DFT results

With r2SCAN meta-GGA, we obtain for the (110) facet of γ''-NbNi<sub>3</sub> (NSP calculation) a work function φ of 4.58 eV.
Calculations on the (100) facet of Sc<sub>2</sub>N (#227) with r2SCAN meta-GGA yield a work function φ of 2.87 eV.
With r2SCAN meta-GGA, we obtain for the (021) facet of ScZr<sub>2</sub>Co (#62) (NSP calculation) a work function φ of 3.67 eV.
With r2SCAN+rVV10, we obtain for the (112) surface of La4Zn2O (I4/mmm) a work function φ of 3.26 eV.
Calculations on the (310) surface of Ta5Os (C2/m) with r2SCAN meta-GGA yield a work function φ of 4.73 eV.
Calculations on the (11-1) surface of Hf2Ti3Ge4 (P21/c) with r2SCAN meta-GGA yield a work function φ of 4.43 eV.
With r2SCAN meta-GGA, we obtain for the (201) facet of Y<sub>2</sub>In<sub>3</sub> (#127) a work function φ of 3.98 eV.
Calculations on the (210) facet of UCoGe (#62) with r2SCAN meta-GGA yield a work function φ of 3.41 eV.
Calculations on the (131) facet of PrNiSi<sub>2</sub> (#63) (NSP calculation) with DFT (PBEsol) yield a work function φ of 3.85 eV.
Calculations on the (311) facet of Fe<sub>6</sub>Ga<sub>2</sub>B (#225) with r2SCAN meta-GGA yield a work function φ of 4.52 eV.
Calculations on the (0001) facet of Zr<sub>5</sub>Pb<sub>3</sub>B (#193) with r2SCAN meta-GGA yield a work function φ of 3.37 eV.
Calculations on the (112) facet of Sc<sub>3</sub>AlSi<sub>2</sub> (#71) with r2SCAN+rVV10 yield a work function φ of 3.96 eV.
With r2SCAN meta-GGA, we obtain for the (20-21) facet of CeIr<sub>3</sub>B<sub>2</sub> (#191) a work function φ of 3.92 eV.
Calculations on the (010) facet of Er<sub>2</sub>CuGe<sub>6</sub> (#38) with r2SCAN meta-GGA yield a work function φ of 4.11 eV.
Calculations on the (001) facet of ThGe (#62) with r2SCAN meta-GGA yield a work function φ of 3.24 eV.
With r2SCAN meta-GGA, we obtain for the (010) surface of HfWRe (Cmcm) a work function φ of 4.61 eV.